MS-PBEl run on monoclinic Hf3Ta2S2Se8 [#8], neutral Ta-site vacancy (next to 1 S and 5 Se), 30-atom cell, chemical potentials of the pure elements (remark: doubtful: it includes the strain energy of another functional's geometry) finished: defect formation energy = 3.3 eV
optB88-vdW run on monoclinic ZrPt2Se5Te [#8], nanosheet, 1-layer (remark: doubtful: it includes the strain energy of another functional's geometry) finished: energy of formation = -0.5 eV per atom
r²SCAN run on orthorhombic Ca12Sn2SiGeO4 [#25] finished: computed band gap = 0.2 eV
SevenNet-0 (machine-learned potential) run on La6As2SeS3 [C2/m], neutral S interstitial, 36-atom cell, from the pure elements finished: defect formation energy = 0.5 eV